DFT results

formula	space group	system	functional	remark	substitution energy [eV]
CaRhIn<sub>4</sub>	#51	Zn substituting for In (next to 2 Ca, 8 In and 2 Rh), 1/16 substitution	r2SCAN+rVV10+SOC	doubtful: it includes the strain energy of another functional's geometry	0.3
CdZnI<sub>4</sub>	#115	Br substituting for I (next to 2 Cd), 1/16 substitution	HSE06+D3(BJ)	doubtful: it includes the strain energy of another functional's geometry	-0.2
orthorhombic LaGaO3	Pnma	Eu substituting for La, 1 in 8	r2SCAN	doubtful: it includes the strain energy of another functional's geometry	1.8
Ag<sub>2</sub>AsS<sub>3</sub>	#8	Se substituting for S (next to 2 Ag and 2 As), 1/15 substitution	PBEsol	-	0.1